Simulation summary

Task: estimate the r2SCAN meta-GGA result for MoNb₄ScB₁₂ (0001) (P6/mmm, #191).
Answer: surface energy γ 2.29 J m-2

Q: What does r²SCAN+rVV10 give for Mg₃Li₂Ge₂Te₆ (R-3m, #166)?
A: The E_form is -0.69 eV/atom.

Task: estimate the r2SCAN meta-GGA result for SnBeAg₂S₄ (I-4, #82).
Answer: E_form -0.55 eV/atom

Q: What does AMSET without the carriers' screening of phonons (r²SCAN's bands fitted to HSE06's, with spin-orbit coupling) give for Te4S (C2) (temperature: 300, bands: hse06, carriers: electrons, doping: 19)?
A: The AMSET thermopower at n = 10¹⁹ cm⁻³ and T = 300 K is -251 uV/K, the peak n-type thermoelectric power factor S²σ at 300 K from AMSET is 12.1 μW/(cm K²), the AMSET power factor at 300 K and optimal electron doping along the most favourable axis is 13.5 μW/(cm K²), the AMSET peak σS² along the most favourable axis divided by σS² along the least favourable axis at equal n-type doping and 300 K is 1.4 and the zT_max (n-type, 300 K, assumed κ_lat) is 0.30.

Q: What does HSE06 hybrid DFT give for ThOs2P2 (Pnma)?
A: The theoretical smallest direct band-gap energy Eg,dir is 0.75 eV.

Q: What does r2SCAN meta-GGA give for LiSc5Zr3N9 (Cm)?
A: The E_form is -2.01 eV/atom.

Task: estimate the Boltzmann equation in r²SCAN+rVV10 result for Re₁₂Tl₃Rb₆Cs₃Te₂₉Se (R3, #146).
Answer: off-diagonal share of the phonon thermal conductivity at 300 K (r2SCAN including dispersion interactions) 58 %, lattice contribution to the thermal conductivity along the least conducting axis at 300 K, calculated by solving the BTE with the r²SCAN functional 0.18 W m-1 K-1 and average frequency-normalised phonon broadening at 300 K from r2SCAN including dispersion interactions 4.4 %

Task: estimate the r2SCAN meta-GGA result for AlB2-type ScB2 (P6/mmm).
Answer: E_form -0.90 eV/atom
Experimentally, it has a formation enthalpy of -307 kJ/mol (AlB2 type, solution calorimetry).

Q: What does r2SCAN meta-GGA give for Hf₃ScB₈ (11-21) (P6/mmm, #191)?
A: The surface energy γ is 3.22 J m-2.

Task: estimate the r²SCAN+U result for garnet-type Mo₂Lu₃Li₃O₁₂.
Answer: B0 150 GPa

Task: estimate the r2SCAN meta-GGA result for SnNb₁₂Ge₃ (3 1 2) (Fm-3, #202).
Answer: surface energy γ 2.07 J m-2

Q: What does r²SCAN+rVV10 give for ZnMg₃Ge₄As₈ (P-4, #81)?
A: The E_form is -0.30 eV/atom.

Task: estimate the evGW0 from r²SCAN result for Ba2SrTe3 (Immm).
Answer: minimum direct band gap (evGW0) 3.71 eV

Q: What does r²SCAN+rVV10 give for Mg₃As₂ (P4₂/nmc, #137)?
A: The B0 is 55 GPa.

Task: estimate the r2SCAN meta-GGA result for Ir₈Mn (I4/mmm, #139).
Answer: calculated density 20.87 g/cm3, energy above the lowest-energy combination of other phases 26 meV atom⁻¹, cohesive energy Ec 6.79 eV/atom and N(EF) 0.71 per eV per atom

Task: estimate the r²SCAN+rVV10 result for MgTe (R-3m) (temperature: 300).
Answer: c-axis lattice thermal conductivity at 300 K from the Boltzmann transport equation with r2SCAN 2.52 W m-1 K-1

Task: estimate the r2SCAN meta-GGA result for Ag4Mn3O8 (P4132).
Answer: maximum magnetic moment on an individual atom 2.59 Bohr magnetons, μ0M 0.57 T and energy by which FM order is favored over the best competing order 4 meV per magnetic atom

Q: What does r2SCAN meta-GGA give for the (10-1) surface of BP3O6N2 (P1) (remark: may be polar)?
A: The surface energy γ is 1.19 J m-2.

Q: What does anisotropic Eliashberg theory in r²SCAN give for DyPd2Sn (Fm-3m)?
A: The r2SCAN superconducting critical temperature from the anisotropic Eliashberg equations is 5.8 K.

Task: estimate the r2SCAN meta-GGA result for AgScSe2 (R-3m).
Answer: total magnetic moment per atom 0.00 Bohr magnetons per atom

Q: What does r²SCAN+rVV10 give for beta-GaS?
A: The shear modulus of elasticity is 22 GPa and the E-modulus is 55 GPa.

Q: What does r2SCAN meta-GGA give for Li2CaAg4 (I4/mmm)?
A: The shear modulus of elasticity is 18 GPa and the E-modulus is 48 GPa.

Task: estimate the HSE06 hybrid DFT result for PtHfSi (F-43m, #216).
Answer: theoretical energy gap 1.69 eV

Q: What does Boltzmann equation in the hybrid HSE06 give for spinel Cu2GeO4 (I41/amd) (temperature: 300) (remark: without scattering by spins)?
A: The orientation-averaged phonon thermal conductivity at 300 K calculated with the HSE06 hybrid functional is 22.3 W m-1 K-1, the HSE06 Boltzmann-transport lattice thermal conductivity κl along the poorest-conducting direction at 300 K is 6.21 W m-1 K-1 and the highest-to-lowest directional ratio of lattice thermal conductivity κl at 300 K obtained by solving the BTE with HSE06 is 4.88.